DFT results

When TiGa2BaO6 (space group C2/c) is calculated with r²SCAN, the mean Bader effective charge Q_B of Ba is 1.62 e, the mean Bader effective charge Q_B of Ga is 1.95 e, the mean Bader effective charge Q_B of Ti is 2.23 e and the mean Bader effective charge Q_B of O is -1.29 e.

When SnCuNb (space group Pnma) is calculated with r²SCAN, the mean Bader effective charge Q_B of Nb is 0.90 e, the mean Bader effective charge Q_B of Cu is -0.63 e and the mean Bader effective charge Q_B of Sn is -0.27 e.

We ran r²SCAN on TiScP (space group Pnma) and found that its mean Bader effective charge Q_B of Sc is 1.43 e, its mean Bader effective charge Q_B of Ti is 0.72 e and its mean Bader effective charge Q_B of P is -2.16 e.

We ran r²SCAN on HgWO3F2 (space group P21/m) and found that its mean Bader effective charge Q_B of Hg is 1.31 e, its mean Bader effective charge Q_B of W is 3.22 e, its mean Bader effective charge Q_B of O is -1.03 e and its mean Bader effective charge Q_B of F is -0.73 e.

When BiMgIO6 (space group P312) is calculated with r²SCAN, the mean Bader effective charge Q_B of Bi is 2.14 e, the mean Bader effective charge Q_B of Mg is 1.76 e, the mean Bader effective charge Q_B of I is 3.64 e and the mean Bader effective charge Q_B of O is -1.26 e.

We ran r²SCAN on Al5In3Ba2 (space group P-4m2) and found that its mean Bader effective charge Q_B of Ba is 1.20 e, its mean Bader effective charge Q_B of In is -0.65 e and its mean Bader effective charge Q_B of Al is -0.09 e.

When ScNiPt6 (space group P4/mmm) is calculated with r²SCAN, the mean Bader effective charge Q_B of Sc is 1.71 e, the mean Bader effective charge Q_B of Ni is 0.59 e and the mean Bader effective charge Q_B of Pt is -0.38 e.

We ran r²SCAN on YPtSn2 (space group P4/nmm) and found that its mean Bader effective charge Q_B of Y is 1.74 e, its mean Bader effective charge Q_B of Pt is -1.66 e and its mean Bader effective charge Q_B of Sn is -0.04 e.

When Cu2Ir2Ce3Si4 (space group Immm) is calculated with r²SCAN, the mean Bader effective charge Q_B of Ce is 1.51 e, the mean Bader effective charge Q_B of Ir is -1.46 e, the mean Bader effective charge Q_B of Cu is -0.65 e and the mean Bader effective charge Q_B of Si is -0.08 e.

We ran r2SCAN+rVV10 on Cs2AuNbS4 (space group Fddd) and found that its mean Bader effective charge Q_B of Cs is 0.83 e, its mean Bader effective charge Q_B of Au is 0.00 e, its mean Bader effective charge Q_B of Nb is 1.87 e and its mean Bader effective charge Q_B of S is -0.88 e.

When SnZn4Ag5 (space group P4/mmm) is calculated with r²SCAN, the mean Bader effective charge Q_B of Ag is -0.25 e, the mean Bader effective charge Q_B of Zn is 0.30 e and the mean Bader effective charge Q_B of Sn is 0.06 e.

When Sc5RhIr4 (space group P4/mmm) is calculated with r²SCAN, the mean Bader effective charge Q_B of Sc is 1.62 e, the mean Bader effective charge Q_B of Rh is -1.47 e and the mean Bader effective charge Q_B of Ir is -1.66 e.

We ran r²SCAN on RhEr2Si3 (space group P63/mmc) and found that its mean Bader effective charge Q_B of Er is 1.64 e, its mean Bader effective charge Q_B of Rh is -1.49 e and its mean Bader effective charge Q_B of Si is -0.60 e.

When OsRbCsF6 (space group P312) is calculated with r²SCAN, the mean Bader effective charge Q_B of Cs is 0.95 e, the mean Bader effective charge Q_B of Rb is 0.92 e, the mean Bader effective charge Q_B of Os is 2.33 e and the mean Bader effective charge Q_B of F is -0.70 e.

When Pd2LaLi6 (space group P4/mmm) is calculated with r²SCAN, the mean Bader effective charge Q_B of Li is 0.83 e, the mean Bader effective charge Q_B of La is 1.49 e and the mean Bader effective charge Q_B of Pd is -2.06 e.

When Y3SiO (space group Pnma) is calculated with r²SCAN, the mean Bader effective charge Q_B of Y is 1.36 e, the mean Bader effective charge Q_B of Si is -2.54 e and the mean Bader effective charge Q_B of O is -1.54 e.

We ran r²SCAN on TaHo2LaO7 (space group Cmcm) and found that its mean Bader effective charge Q_B of La is 2.16 e, its mean Bader effective charge Q_B of Ho is 2.21 e, its mean Bader effective charge Q_B of Ta is 3.04 e and its mean Bader effective charge Q_B of O is -1.37 e.

When Ni2Au2In (space group P4/mbm) is calculated with r²SCAN, the mean Bader effective charge Q_B of Ni is 0.09 e, the mean Bader effective charge Q_B of Au is -0.46 e and the mean Bader effective charge Q_B of In is 0.73 e.

When RhTi2Hf (space group Immm) is calculated with r²SCAN, the mean Bader effective charge Q_B of Hf is 0.79 e, the mean Bader effective charge Q_B of Ti is 0.70 e and the mean Bader effective charge Q_B of Rh is -2.19 e.

When Fe2Al (space group I4/mmm) is calculated with r²SCAN, the mean Bader effective charge Q_B of Fe is -0.66 e and the mean Bader effective charge Q_B of Al is 1.32 e.

We ran r²SCAN on Pd4Ca2As3 (space group I-4m2) and found that its mean Bader effective charge Q_B of Ca is 1.47 e, its mean Bader effective charge Q_B of Pd is -0.40 e and its mean Bader effective charge Q_B of As is -0.44 e.

We ran r²SCAN on LaRuSn (space group Pnma) and found that its mean Bader effective charge Q_B of La is 1.31 e, its mean Bader effective charge Q_B of Ru is -1.04 e and its mean Bader effective charge Q_B of Sn is -0.27 e.

We ran r²SCAN on RuNaO3 (space group R-3) and found that its mean Bader effective charge Q_B of Na is 0.89 e, its mean Bader effective charge Q_B of Ru is 2.11 e and its mean Bader effective charge Q_B of O is -1.00 e.

When Co2CuBaCl8 (space group P-1) is calculated with r2SCAN+U+rVV10, the mean Bader effective charge Q_B of Ba is 1.67 e, the mean Bader effective charge Q_B of Cu is 1.02 e, the mean Bader effective charge Q_B of Co is 1.22 e and the mean Bader effective charge Q_B of Cl is -0.64 e.